{"formula": "Mg3Rh2ZnIn3 intermetallic", "sg": "P-62m", "xc": "r²SCAN", "real part of the dielectric function at 633 nm": -9.4, "Im(ε) at 633 nm": 16}
{"formula": "CrRh intermetallic", "sg": "Cmmm", "xc": "r²SCAN", "real part of the dielectric function at 633 nm": 0.39, "Im(ε) at 633 nm": 28}
{"formula": "Sc5IrAl4 intermetallic", "sg": "P4/mmm", "xc": "r²SCAN", "real part of the dielectric function at 633 nm": 0.08, "Im(ε) at 633 nm": 31}
{"formula": "In6GaSn5 intermetallic", "sg": "Immm", "xc": "r²SCAN", "real part of the dielectric function at 633 nm": -38, "Im(ε) at 633 nm": 23}